Computed values

Compound; Case; Theory; Remark; Result
polar Pca2₁ HfO₂ containing Gd on 6.25% of cation sites together with compensating O-site vacancies on 1.56% of O sites; film orientation (111), +1% biaxial strain, Hf₃₀Gd₂O₆₃ simulation cell, one quasi-random structure; HSE06 on r2SCAN+rVV10 geometries; "not checked against measurements; 4f levels left out"; calculated bandgap energy (counting any defect levels) 4.95 eV
polar orthorhombic ZrO₂ (space group Pca2₁); (001) film, +1% biaxial strain, homogeneous switching with exchange of the polar and spacer layers; HSE06 on r2SCAN+rVV10 geometries; -; calculated bandgap energy (at the transition state) 5.84 eV
Ruddlesden-Popper Sr₃Ti₂O₇ supercell (2 f.u.) containing 1 La on the Sr sublattice and 1 Sc on the Ti sublattice; most stable of the configurations tested, unstressed, P1 space group; HSE06 on r2SCAN+rVV10 geometries; not checked against measurements; calculated bandgap energy 3.27 eV
polar o-HfO₂ co-doped on the cation sublattice with Y (12.5%) and Nb (12.5%); zero stress, single Hf₂₄Y₄Nb₄O₆₄ SQS, homogeneous polarization switching via Pbcm, O ions crossing the cation planes; HSE06 on r2SCAN+rVV10 geometries; -; calculated bandgap energy (at the transition state) 4.55 eV